amorphous In-Ga-Zn-O (In:Ga:Zn = 1:3:2), O atom (neighbours Ga at 1.85 Å (which has 4 O), Ga at 1.89 Å (4 O), Ga at 1.96 Å (5 O)), undefected host, quenched structure no. 4, broadening width 1 eV, energies corrected to reproduce the experimental peak in ZnO by LAK with a full core hole on r²SCAN geometries (remark: such values missed their lab check; a learned potential made the glass) → onset of the O K-edge absorption (where the cross-section reaches 0.25 Mb) 532.94 eV, centroid of the O K-edge absorption (over 528 to 548 eV) 538.73 eV, peak energy of the O K-edge absorption (1st of 2 peaks) 535.5 eV, peak energy of the O K-edge absorption (2nd of 2 peaks) 537.2 eV
amorphous In-Ga-Zn oxide (In:Ga:Zn = 2:3:1), Ga atom (neighbours O at 1.82, 1.84, 1.88 and 1.88 Å; nearest metal Zn at 3.01 Å; 2.92 Å from the defect) at interstitial H (charge 0; as H on metal; nearest metals Zn at 1.8 Å, Ga at 2.6 Å, Ga at 2.7 Å, Ga at 2.9 Å and Zn at 3.1 Å) by HSE06 on r²SCAN geometries (remark: a learned potential made the glass; this form is never the stable one in HSE06) → net s spin on the atom (in its PAW sphere) -0.001 electrons, net p spin on the atom (in its PAW sphere) -0.002 electrons, net d spin on the atom (in its PAW sphere) 0.000 electrons
O vacancy near the interface of SiO2 on Si(001) under 1.5% biaxial compression, at a depth of 2.7 Å in amorphous SiO2 from interface 1, 2-fold coordinated by Si by r²SCAN (remark: one site in one model; shallow levels aren't counted) → stable charge across the gap of Si 0.00 e
amorphous In2O3, O atom (bonded to 4 In; to 3 In without the defect; 2.66 Å from the defect) at an O vacancy holding one H (charge +1; as H on metal; the missing O was bonded to 3 In; nearest metals In at 1.6 Å, In at 2.2 Å, In at 2.4 Å, In at 3.1 Å and In at 3.8 Å) by HSE06 on r²SCAN geometries (remark: such values missed their lab check; a learned potential made the glass; includes a lasting rearrangement of the glass) → quadrupole coupling C_Q of ¹⁷O 4.43 MHz
a-Si3N4 surface bearing 4.3 NH2 groups and 4.3 NH groups per nm², (cyclopentadienyl)tris(dimethylamido)hafnium adsorbed on a full inhibitor layer of trichloro(propyl)silane (bound by Si(nPr)Cl3 + H* → SiC3H7Cl2* + HCl; 2.6 per nm²), less one molecule per cell,, cell footprint 1.16 nm², gas pressure set to 10 Pa by transition-state theory on r²SCAN+rVV10 (remark: not checked against measurements; one patch of a glass that a learned potential made; the slab has a lower form; with estimated vibrations) → log10 of the equilibrium fractional coverage by the intact molecule, ignoring reactions (250 °C) -9.2
α-cristobalite SiO2(101) slab bearing 4.9 single silanols (≡Si-OH) per square nanometer of surface, band of the Si-O stretch of OH bonded to Si (mixed with the bend of OH bonded to Si; motion of the slab's own bonds; 3 modes per cell) at the reacting site before the step O-H* + SiMe2(NMe2)2 → O-SiMe2(NMe2)* + HNMe2, in-plane cell area of 1.6 nm² by rev-vdW-DF2 (remark: such values missed their lab check in r2SCAN+rVV10) → harmonic wavenumber (intensity-weighted mean) 881 cm-1
a-TiO2 with a surface OH coverage of 4.1 per nm², reaction O-H* + MoCp2H2 → O-MoH2(C5H5)* + CpH (MoCp2H2 = bis(cyclopentadienyl)dihydridomolybdenum), A = 1.46 nm² per cell by r²SCAN+rVV10 (remark: not checked against measurements; one patch of a glass that a learned potential made) → reaction energy (from the separated reactants to the adsorbed products) 0.06 eV, reaction energy (from the separated reactants to the separated products) 0.58 eV, reaction energy (from the separated reactants to the separated products, with the surface annealed) 0.40 eV, desorption energy of the gaseous product 0.52 eV
(0001) surface of ruthenium with every fcc hollow occupied by one hydrogen atom, surface Ru atom (bonded to 2 H and 9 Ru; level with the adsorbate-free surface's top heavy atom; one of 2 alike) beside reacted hexafluorobutadiene (turned into C4HF6 (with H from the slab, on Ru)), θ = 0.99 nm⁻² by RPBE ΔSCF on r²SCAN+rVV10 geometries (remark: its lab check passed, but had no case like this; other products may be lower) → core-level Ru 3d5/2 binding energy (from the Fermi level, calibrated to one measured line) 279.73 eV, core-level Ru 3d5/2 binding-energy shift (relative to the substrate's own line) -0.27 eV
gas-phase dissociative electron attachment e⁻ + SiMe3(OPh) → SiMe2(OPh)⁻ + CH3 by r²SCAN-D4//ωB97X-D3(BJ) (remark: not checked against measurements) → thermochemical threshold energy at 0 K 2.45 eV
amorphous In-Ga-Zn-O (In:Ga:Zn = 3:1:2), In atom (bonded to 4 O and 1 H; to 5 O without the defect; 2.02 Å from the defect) at an O vacancy holding one H (charge +1; as H on metal; the missing O was bonded to 3 In and 1 Zn; nearest metals Zn at 1.8 Å, In at 2.1 Å, In at 2.5 Å, In at 2.6 Å and Zn at 3.6 Å) by HSE06 on r²SCAN geometries (remark: such values missed their lab check, which had only other elements; a learned potential made the glass) → quadrupole coupling C_Q of ¹¹⁵In 146 MHz
a-Ga-Zn-O (cation ratio Ga:Zn = 1:5), O atom (bonded to 1 Ga and 2 Zn; 3.40 Å from the defect) at interstitial H (charge -1; as a hydroxyl; nearest metals Zn at 2.4 Å, Zn at 2.4 Å, Zn at 2.6 Å, Zn at 2.6 Å and Zn at 2.7 Å) by HSE06 on r²SCAN geometries (remark: such values missed their lab check; a learned potential made the glass; metals trap two of the electrons, and in HSE06 such forms are almost never as stable as charge +1; includes a lasting rearrangement of the glass) → quadrupole coupling C_Q of ¹⁷O -4.93 MHz
clean (100) surface of TiN, RuO4 adsorbed on a full inhibitor layer of benzotriazole (bound by benzotriazole → C6H4N3* + ½ H2; 5.0 per nm²), cell footprint 1.78 nm², gas pressure set to 10 Pa by transition-state theory on r²SCAN+rVV10 (remark: not checked against measurements; it binds more strongly between the inhibitors; the adsorbed precursor is ionized, so this holds only at about one per cell; with estimated vibrations) → log10 of the equilibrium fractional coverage by the intact molecule, ignoring reactions (250 °C) -4.6